Simulation summary

Crystal  Space group  Case  Theory  Average volume per atom [A^3/atom]
BaCaTi2O6  P4/mmm  +0.75% uniaxial strain along [100]  rigid-ion Morse (force field)  12.1